ZrPtSe2Te2 (Pm, no. 6), 2D slab, number of layers: 1; PBE (remark: doubtful); conduction band minimum below the vacuum level 4.60 eV
Hf3Se2S3Te, 2D slab; r2SCAN (remark: doubtful); conduction band minimum below the vacuum level 4.91 eV
ordered Ga0.75Al0.25N (C2/m, no. 12), (0 1 0) slab, d_slab = 7.5 Å; HSE06 (remark: doubtful: the step to a band edge, which was taken from another method's bands, may not hold here); conduction band minimum below the vacuum level 4.57 eV
orthorhombic tridymite (silicon dioxide) (C222_1, no. 20), (1 1 0) slab, d_slab = 13.2 Å; HSE06@PBE; conduction band minimum below the vacuum level 4.36 eV; vs measured: SiO2 (amorphous): electron affinity = 0.9 eV (300 K, approximate)
Zn3Pb2SiCl18, sheet; r2SCAN; conduction band minimum below the vacuum level 6.22 eV
ordered Cd0.5Zn0.5S0.5Se0.5 (R3m, no. 160), (11-20) slab, d_slab = 4.1 Å; PBE0@PBE; conduction band minimum below the vacuum level 3.02 eV
LiInTe2 (lithium indium telluride) (P3m1, no. 156), (11-20) slab, d_slab = 4.6 Å; PBE+D3(BJ); conduction band minimum below the vacuum level 3.55 eV
Janus SnSSe (P3m1, no. 156), 2D slab, 3-layer slab; PBEsol+D3(BJ) (remark: doubtful); conduction band minimum below the vacuum level 4.96 eV